First-principles data

* diffusion of the pair of substitutional S and a vacancy on Si sites along the (114)[1-10] symmetric tilt grain boundary in C11b WSi2: GGA-PBEsol (remark: not checked against measurements) migration barrier along [1-10] 1.78 eV, migration barrier along [22-1] 3.34 eV, excess migration barrier over bulk for the easiest direction 0.56 eV, migration barrier in the easiest direction minus the bulk's, plus the segregation energy -2.03 eV
* gas-phase formation of Ti(SiH3)Cl3 and CH4 from Ti(CH3)Cl3 and SiH4 by silylation: ωB97M-V//ωB97X-D3(BJ) (remark: not checked against measurements) enthalpy of activation at 298 K (singlet pathway, from separated reactants) 124.2 kJ/mol
* In3AlAs4 (P-43m), Ni incorporated on the In sublattice, ordered alloy, chemical potentials referenced to the elemental phases: HSE06 hybrid DFT (remark: a hybrid suits this metal reservoir poorly; not checked against measurements) formation energy for EF in the middle of the band gap 1.12 eV, ground-state defect charge for EF − EV = Eg/2 -1 e, E_f(q = 0, EF = E_VBM) 1.58 eV, E_f(q = -1, EF = E_VBM) 1.64 eV
* splitting of Sc(C2H4)Br2* into ScBr2* + C2H4* on the mixed aluminum/scandium-terminated Al3Sc(111) surface: harmonic transition-state theory on RPBE//rev-vdW-DF2 log10 of the forward rate constant in s⁻¹ at 200 °C 11.0, log10 of the forward rate constant in s⁻¹ at 300 °C 11.6, log10 of the forward rate constant in s⁻¹ at 400 °C 12.1, log10 of the site-normalized backward rate constant in s⁻¹ at unit coverages, 300 °C 11.9
* reaction HCO(g) → CH(g) + O(g): r2SCAN-D4//ωB97X-D3(BJ) (remark: not checked against measurements) bond dissociation energy at 0 K 8.52 eV
* bare Mo(110) surface, inhibitor layer of pentanenitrile (bound by BuCN → C5H8N* + ½ H2), 1.54 nm² surface unit cell: rev-vdW-DF2//r2SCAN+rVV10 (remark: r2SCAN+rVV10 missed its lab check on layers' densities and losses) saturation packing density, limited by available sites or by a loss of over 2.0 eV in energy gain relative to the first molecule 2.6 molecules per nm²
* bare W(110), trichloro(cyclopentadienyl)hafnium adsorbed, 1.13 nm² cell: RPBE//r2SCAN+rVV10 (remark: not checked against measurements; the adsorbed molecule has a nearly broken bond) adsorption energy of the intact molecule, negative when bound -0.76 eV
* Cl-terminated Si(100)-(2×1), one Cl per surface dimer atom, (tert-butyl)phosphine adsorbed, 1.18 nm² slab cell, gas phase at 10 Pa: transition-state theory on optB88-vdW//r2SCAN+rVV10 (remark: not checked against measurements) log10 of the equilibrium fractional coverage by the intact molecule at 250 °C, ignoring reactions -8.8
* magnesium monoxide, Ba incorporated on the Mg sublattice, uncharged: HSE06 (partly with r2SCAN force constants) + T-matrix (remark: not checked against measurements) ν_res for phonon scattering 3.2 THz
* gaseous CH2NHMe⁺, singlet, cation of: methylaminomethyl radical: ωB97X-D3(BJ) C–H bond length 1.088 Å, shortest distance between bonded carbon and nitrogen atoms 1.270 Å, r_max(C–N) 1.471 Å, N–H bond length 1.019 Å
* clean TiN(100), reaction RuO4 → RuO3* + O* at a full inhibitor layer of 1,3-dimethylimidazol-2-ylidene (bound by IMe → C5H7N2* + ½ H2; 3.4 per nm²), less one molecule per cell,, 1.78 nm² surface unit cell: optB88-vdW//r2SCAN+rVV10 (remark: not checked against measurements; its electronic state is in doubt; other bonds change too) final-state energy with products adsorbed, relative to reactants at infinite separation -7.96 eV
* the asymmetric 40.5° grain boundary (5 -14 3)/(-5 -13 6) (Σ23) in bcc Ta: r2SCAN meta-GGA radius of the largest empty sphere, measured to the nearest nucleus 2.22 Å
* solid C12H27B (SMILES CC(C)(C)B(C(C)(C)C)C(C)(C)C), molecular crystal, space group P63: r2SCAN+rVV10//rev-vdW-DF2 (remark: the same calculation in rev-vdW-DF2 missed its lab check on differences between like compounds; melting and decomposition are ignored) base-10 logarithm of the vapor pressure in Pa at 0 °C -0.1, base-10 logarithm of the vapor pressure in Pa at 25 °C 1.2, base-10 logarithm of the vapor pressure in Pa at 50 °C 2.2, base-10 logarithm of the vapor pressure in Pa at 100 °C 3.8, temperature at which the vapour pressure of the solid reaches 1 Torr 322 K
* amorphous Si3N4 with surface densities of 4.3 NH2 and 4.3 NH per nm², reaction N-H* + Ru(cymene)(chd) → N-Ru(cymene)(chd·H)* (Ru(cymene)(chd) = (1,3-cyclohexadiene)(p-cymene)ruthenium) at a full inhibitor layer of acetic acid (bound by AcOH + NH2* → C2H3O2* + NH3; 4.3 per nm²), less one molecule per cell,, 1.16 nm² surface unit cell: r2SCAN+rVV10 (remark: a spectator ligand has slipped on or left its metal; an unconfirmed saddle; one patch of a glass that a learned potential made; the slab has a lower form) q_Bader of the reacting N atom at the transition state -1.93 e, q_Bader of the reacting H atom at the transition state 0.15 e, q_Bader of the reacting Ru atom at the transition state 0.64 e, q_Bader of the reacting C atom at the transition state -0.09 e
* gaseous Mo(allyl)2, name: bis(allyl)molybdenum: ωB97M-V without VV10//ωB97X-D3(BJ) (remark: a ground state's spin is unsure) total dipole moment 0.74 D
* a-TiO2 with an OH site density of 4.1 sites/nm², reaction O-H* + MoOF4 → O-MoOF3* + HF, 1.46 nm² surface unit cell: rev-vdW-DF2//r2SCAN+rVV10 (remark: not checked against measurements; one patch of a glass that a learned potential made) final-state energy with products adsorbed, relative to reactants at infinite separation -0.72 eV, reaction energy from the separated reactants to the separated products -0.29 eV, ΔE_rxn (separated reactants → separated products, surface annealed) -0.32 eV, energy required to desorb the gaseous product 0.42 eV
* the third intermediate in the aqueous cleavage of the Si-O bond of SiF3-OSi(OH)3 (a cluster model of SiO2) by water (helped by NH4⁺), 3 further explicit waters, etchant at 1 mol/L, associative path; at this point: adduct: ωB97M-V/SMD//B3LYP-D4 Wiberg bond index of the Si–O bond to the leaving group 0.42, IAO atomic charge at the Si centre 2.04 e, IAO atomic charge on the departing O atom -0.88 e
* CuInP2S6-type monolayer of CuInP2Se6, in a form with the mobile ion in the middle plane, moved towards the other metal, on the polar form's lattice: DFT-LDA (remark: not checked against measurements) ΔE relative to the polar state 57.76 meV per 10-atom cell
* gaseous TiCpCl2: ωB97X-D3(BJ) permanent dipole moment 3.92 D
* aqueous [Co(C2H8N2)(H2O)4]²⁺, octahedral, quartet, ligand bound by 2 amine N; ligand, in any protonation state: ethylenediamine: ωB97M-V/SMD//B3LYP-D4 with no outer waters E_HOMO -9.586 eV, LUMO energy level (E_LUMO, potentially a diffuse state) 0.476 eV, solvation energy from a continuum solvent model -849.4 kJ/mol, μ about the COM 5.99 D
* Ga2O3 (amorphous), Ga atom (neighbours O at 1.84, 1.89, 1.95, 1.97 and 2.20 Å; nearest metal Ga at 2.74 Å; 4.44 Å from the defect) at an O vacancy (charge +1; the missing O was bonded to 3 Ga; nearest metals Ga at 1.7 Å, Ga at 1.9 Å, Ga at 2.1 Å, Ga at 3.0 Å and Ga at 3.5 Å): LAK on r2SCAN geometries (remark: not checked against measurements; a learned potential made the glass; the isotropic part lacks core polarization; this form is never the stable one in HSE06) a_iso for ⁶⁹Ga 69.4 MHz, smallest-magnitude principal value of the ⁶⁹Ga hyperfine tensor 65.7 MHz, principal value of A(⁶⁹Ga) with the second-largest magnitude 66.0 MHz, gallium-69 principal hyperfine parameter A of largest magnitude 76.6 MHz
* gas-phase reaction Hf(CH3O)(MeCp)2(CH3) + SiH3OH → Hf(OSiH3)(CH3O)(MeCp)2 + CH4, second reactant: a molecular model of a lone silanol, in its smallest model; surface modeled: silica: PBE0-D3(BJ)//ωB97X-D3(BJ) (remark: not checked against measurements) enthalpy of activation at 298 K (singlet pathway, from separated reactants) 21.5 kJ/mol
* aqueous cleavage of the Ge-Si bond of GeH-Si at a corner of a ten-atom cage cut from silicon and capped with H, as on a (111) face, with Si elsewhere (a cluster model of SiGe) by HF2⁻, explicit solvation by 3 extra waters, 1 molar etchant, direct channel, not via an adduct: r2SCAN-D4/SMD//B3LYP-D4 (remark: this method missed its lab check; the change with temperature is unreliable; ωB97M-V's barriers for Ge and SiGe are far above those from measured etch rates) log10 of the pseudo-first-order Eyring rate constant per bond in s⁻¹ at 80 °C and 1 mol/L etchant -13.4
* an isolated pair of neutral C and Co atoms, lowest electronic state found, spin-unrestricted: scalar-relativistic r2SCAN net unpaired electron count at an internuclear distance of 0.1 Å 3, net unpaired electron count at an internuclear distance of 0.125 Å 3, net unpaired electron count at an internuclear distance of 0.15 Å 3, net unpaired electron count at an internuclear distance of 0.2 Å 3, net unpaired electron count at an internuclear distance of 0.25 Å 1, net unpaired electron count at an internuclear distance of 0.3 Å 1